First-principles data

DFT-r2SCAN run on ZnS (zinc sulfide) (F-43m), oxygen on the sulfur site at the undissociated screw dislocation, Burgers vector 1/2⟨110⟩, line along ⟨110⟩, core structure: shuffle set, in the middle of a six-membered ring, one defect per 15.2 Å of line finished: distance from O to its nearest atom (in the bulk, charge 0) = 2.05 Å, Löwdin charge of O (in the bulk, charge 0) = -1.24 e, relaxation volume (in the bulk, charge 0) = -19.0 Å³